Calculated properties

r2SCAN predicts that ZrSnO3 in R-3 has a calculated density of 4.70 g/cm³, a decomposition energy (negative if stable) of 136 meV atom⁻¹ and a cohesive energy of 6.16 eV per atom.
HSE06 gives HfTe4 in P4/mcc a calculated density of 7.20 g/cm³ and a decomposition energy (negative if stable) of 30 meV atom⁻¹.
r²SCAN+rVV10 gives cubic PdAu7 in Fm-3m, cubic a calculated density of 18.27 g/cm³, a decomposition energy (negative if stable) of 0 meV atom⁻¹, a cohesive energy of 3.94 eV per atom and a density of states at the Fermi level of 0.28 per eV per atom.
r²SCAN+rVV10 predicts that monoclinic ZnSnAsP in Cc, monoclinic has a calculated density of 5.10 g/cm³, a decomposition energy (negative if stable) of 2 meV atom⁻¹ and a cohesive energy of 3.19 eV per atom.
r²SCAN+U predicts that monoclinic Sr15AgCu8O24 in C2, monoclinic has a calculated density of 5.56 g/cm³ and a decomposition energy (negative if stable) of 16 meV atom⁻¹.
r²SCAN+rVV10 predicts that Mn7ZnN2 in P4/mmm has a calculated density of 6.60 g/cm³, a decomposition energy (negative if stable) of -20 meV atom⁻¹, a cohesive energy of 3.94 eV per atom and a density of states at the Fermi level of 0.25 per eV per atom.
r2SCAN predicts that tetragonal Ce2GdSi2 in P4/mbm, tetragonal has a calculated density of 6.35 g/cm³, a decomposition energy (negative if stable) of 18 meV atom⁻¹, a cohesive energy of 4.95 eV per atom and a density of states at the Fermi level of 1.10 per eV per atom.
r²SCAN+rVV10 predicts that rhombohedral Ag2RuBr6 in R-3, rhombohedral has a calculated density of 5.66 g/cm³, a decomposition energy (negative if stable) of -7 meV atom⁻¹, a cohesive energy of 2.83 eV per atom and a density of states at the Fermi level of 0.43 per eV per atom.
r2SCAN gives rhombohedral yttrium(III) sulfate (Y2(SO4)3) in R-3c, rhombohedral a calculated density of 2.66 g/cm³, a decomposition energy (negative if stable) of -106 meV atom⁻¹ and a cohesive energy of 5.33 eV per atom. Experimentally, Y2(SO4)3 (phase not stated) has a density of 2.61 g/cm³.
r2SCAN gives tetragonal Y8Ta8Pt48O in I4mm, tetragonal (no spin) a calculated density of 17.95 g/cm³, a cohesive energy of 6.56 eV per atom and a density of states at the Fermi level of 0.13 per eV per atom.
r²SCAN+rVV10 predicts that triclinic Ca4MgAl2Si3O14 in P1, triclinic has a calculated density of 3.04 g/cm³, a decomposition energy (negative if stable) of 46 meV atom⁻¹ and a cohesive energy of 6.31 eV per atom. As measured, Ca4MgAl2Si3O14 (melilite, P-421m) has a density of 2.95 g/cm³.
r2SCAN predicts that orthorhombic Ti4BN2 in Cmcm, orthorhombic has a calculated density of 4.94 g/cm³, a decomposition energy (negative if stable) of 51 meV atom⁻¹, a cohesive energy of 6.34 eV per atom and a density of states at the Fermi level of 0.36 per eV per atom.
r²SCAN+rVV10 predicts that monoclinic AgGaTeSe in Cc, monoclinic has a calculated density of 5.86 g/cm³, a decomposition energy (negative if stable) of 12 meV atom⁻¹ and a cohesive energy of 3.25 eV per atom.
r²SCAN+rVV10 predicts that orthorhombic La4IrTe3 in Cmmm, orthorhombic has a calculated density of 7.23 g/cm³, a decomposition energy (negative if stable) of 35 meV atom⁻¹, a cohesive energy of 5.56 eV per atom and a density of states at the Fermi level of 0.78 per eV per atom.
r²SCAN+U predicts that orthorhombic MgFe2Sb2O9 in Pnma, orthorhombic has a calculated density of 4.66 g/cm³ and a decomposition energy (negative if stable) of 325 meV atom⁻¹.
r2SCAN gives hexagonal ScCuGe in P63mc, hexagonal a calculated density of 6.15 g/cm³, a decomposition energy (negative if stable) of -63 meV atom⁻¹, a cohesive energy of 4.64 eV per atom and a density of states at the Fermi level of 0.12 per eV per atom.
r2SCAN gives monoclinic Cs8Cd7In8WF48 in Cm, monoclinic a calculated density of 4.94 g/cm³, a decomposition energy (negative if stable) of 40 meV atom⁻¹, a cohesive energy of 3.89 eV per atom and a density of states at the Fermi level of 0.05 per eV per atom.
r2SCAN gives CePd2As2 in I4/mmm a calculated density of 8.67 g/cm³, a decomposition energy (negative if stable) of 25 meV atom⁻¹, a cohesive energy of 4.52 eV per atom and a density of states at the Fermi level of 0.37 per eV per atom.
r²SCAN+U gives Ac3CoO6 in Cmc21 a calculated density of 7.97 g/cm³ and a decomposition energy (negative if stable) of 22 meV atom⁻¹.
r²SCAN+rVV10 gives InGe6Se8 in R-3 a calculated density of 5.19 g/cm³, a decomposition energy (negative if stable) of 117 meV atom⁻¹, a cohesive energy of 3.46 eV per atom and a density of states at the Fermi level of 0.38 per eV per atom.
r2SCAN predicts that tetragonal Tb5Pd2Bi in I4/mcm, tetragonal has a calculated density of 9.63 g/cm³, a decomposition energy (negative if stable) of 7 meV atom⁻¹ and a density of states at the Fermi level of 0.72 per eV per atom.
r²SCAN+rVV10 gives CdAl3Sb3Te in R3m a calculated density of 4.67 g/cm³, a decomposition energy (negative if stable) of 12 meV atom⁻¹ and a cohesive energy of 3.22 eV per atom.
r²SCAN+rVV10 gives Y5AsTe4 in R-3m a calculated density of 6.11 g/cm³, a decomposition energy (negative if stable) of 32 meV atom⁻¹, a cohesive energy of 5.11 eV per atom and a density of states at the Fermi level of 0.49 per eV per atom.
r2SCAN gives triclinic Ba7LuAl16O32 in P1, triclinic a calculated density of 4.18 g/cm³, a decomposition energy (negative if stable) of 52 meV atom⁻¹ and a cohesive energy of 6.26 eV per atom.
r²SCAN+rVV10 predicts that rhombohedral ScIn3S6 in R3, rhombohedral has a calculated density of 4.43 g/cm³, a decomposition energy (negative if stable) of 29 meV atom⁻¹ and a cohesive energy of 4.17 eV per atom.
r²SCAN+rVV10 predicts that tetragonal ordered Mg0.4Hg0.6S in I-4m2, tetragonal has a calculated density of 5.56 g/cm³, a decomposition energy (negative if stable) of 54 meV atom⁻¹ and a cohesive energy of 2.88 eV per atom.
revTPSS predicts that tetragonal Sc4CoZn3 in P4/mmm, tetragonal has a calculated density of 5.22 g/cm³ and a density of states at the Fermi level of 0.71 per eV per atom.
r2SCAN predicts that NbMnCo4 in F-43m has a calculated density of 8.56 g/cm³, a decomposition energy (negative if stable) of 22 meV atom⁻¹, a cohesive energy of 4.87 eV per atom and a density of states at the Fermi level of 0.86 per eV per atom.
r2SCAN predicts that LiTa11Si24 in C2 has a calculated density of 8.57 g/cm³, a decomposition energy (negative if stable) of 40 meV atom⁻¹, a cohesive energy of 5.98 eV per atom and a density of states at the Fermi level of 0.25 per eV per atom.
HSE06 predicts that tetragonal TmAgMo2O8 in P4/nnc, tetragonal has a calculated density of 6.23 g/cm³ and a decomposition energy (negative if stable) of 23 meV atom⁻¹.
r²SCAN+rVV10 predicts that tetragonal TiTaSe in P4/nmm, tetragonal has a calculated density of 9.17 g/cm³, a decomposition energy (negative if stable) of 339 meV atom⁻¹, a cohesive energy of 5.86 eV per atom and a density of states at the Fermi level of 0.52 per eV per atom.
r2SCAN predicts that orthorhombic SrPdCu in Pnma, orthorhombic has a calculated density of 6.76 g/cm³, a decomposition energy (negative if stable) of 66 meV atom⁻¹, a cohesive energy of 3.60 eV per atom and a density of states at the Fermi level of 0.36 per eV per atom.